Crystal, System, Theory, Remark, Result
a free-standing (110) film of 8 cation layers cut from monoclinic (P21/c) ZrO2, with 1 × (O added as a peroxide) on each face per 39 Å² cell, LDA on r2SCAN+rVV10 geometries, not checked against measurements, "specific surface energy (mean of both faces, relative to the crystal and free O2 at 0 K) 1.48 J/m²; relative energy ΔE taking the bulk m-phase (P21/c) and isolated O2 at 0 K as zero 446.3 meV per cation; chemisorption energy per O from O2 as a peroxo species on the bare film (negative when favoured) -0.190 eV; absolute value of the vacuum-level discontinuity across the film 0.00 eV"
a free-standing (100) film of 16 cation layers cut from tetragonal (P42/nmc) HfO2, "indexed on a 3.6 × 3.6 × 5.2 Å cell, bare", LDA on r2SCAN+rVV10 geometries, not checked against measurements, specific surface energy (mean of both faces) 1.59 J/m²; energy above the bulk monoclinic (P21/c) polymorph 342.2 meV per cation; E_rel of the parent crystal (reference: bulk monoclinic P21/c) 114.6 meV per cation; absolute value of the vacuum-level discontinuity across the film 0.00 eV